Q: What does DFT-r2SCAN give for Y2Ni2In (space group Cmmm)?
A: The resistivity at 300 K is 18.0 μΩ cm.